We ran PBEsol on the band of the bend of OH bonded to Si (mixed with the Si-O stretch of OH bonded to Si; motion of the slab's own bonds; the higher in wavenumber of 2 such; one mode per cell) at the reacting site before the step O-HfCl3* + glycol → O-HfCl2(OCH2CH2OH)* + HCl (earlier: HfCl4 binds at O-H and loses Cl as HCl) on α-cristobalite SiO2(101) with 4.9 single silanols per nm² (1.6 nm² cell) (remark: not checked against measurements; rough, from few k-points) and found that its in-plane IR intensity per cell (x + y) is 130 km/mol.

When the band of the Si-Si stretch of SiH bonded to two Cl and Si (mixed with the symmetric Si-Cl stretch of Cl bonded to Si; motion of the slab's own bonds; one mode per cell) at the reacting site after the step SiH2Cl2(g) → SiHCl2* + H* (at an adatom and the nearest rest atom (bare Si and bare Si)) on clean Si(111)-2×2 with adatoms (1.5 nm² cell) is calculated with rev-vdW-DF2 (remark: not checked against measurements; the product may have lower forms; less sure, as it couples to atoms that were held), the IR band intensity per simulation cell (electric field along the surface normal) is 16 km/mol.